First-principles data

Within a mean-field microkinetic model on optB88-vdW//rev-vdW-DF2 (worse than guessing on published processes), three-step thermal ALD of WSi2 with W(CO)6, SiCl4 and H2 pulses, in that order, on Si-terminated tetragonal WSi2(112) (doses: 10 Pa for 2 s then 100 Pa for 10 s then 100 Pa for 10 s, with 5 s purges) (remark: this model missed its lab check; growth from the precursor alone may be false; the model has no sink for the precursor's carbon, so any that stays limits growth; no growth of WSi2, with solid WC favoured; that may be false, as this functional puts deposition too far uphill; not yet steady) is found to have a net Si loading per cycle at T = 200 °C of 0.00 atoms/nm² and a net W loading per cycle at T = 200 °C of 0.034 atoms/nm².

Within a mean-field microkinetic model on optB88-vdW//rev-vdW-DF2 (worse than guessing on published processes), the TiF4/SiH4 thermal ALD process for TiSi2 on Si-terminated TiSi2(111) (C54 phase) (doses: 10 Pa for 2 s then 100 Pa for 10 s, with 5 s purges) (remark: this model missed its lab check; some by-products' volatility is assumed; saturation is unsure, as dense layers rebuild the surface; self-limited growth; the amount may depend on the film's assumed reach) is found to have a net Si loading per cycle at T = 400 °C of 15 atoms/nm² and a net Ti loading per cycle at T = 400 °C of 7.6 atoms/nm².

Within a mean-field microkinetic model on RPBE//rev-vdW-DF2 (worse than guessing on published processes), thermal-mode ALD of TaSi2, step 1 Ta(CH3O)5, step 2 Si2H6, on the Si-terminated TaSi2(10-12) growth surface (doses: 10 Pa for 2 s then 100 Pa for 10 s, with 5 s purges) (remark: this model missed its lab check; growth from the precursor alone may be false; the model has no sink for the precursor's carbon, so any that stays limits growth; saturation is unsure, as dense layers rebuild the surface; no growth of TaSi2; that may be false, as this functional puts deposition too far uphill) is found to have a net Si loading per cycle at T = 400 °C of 0.00 atoms/nm² and a net Ta loading per cycle at T = 400 °C of 0.00 atoms/nm².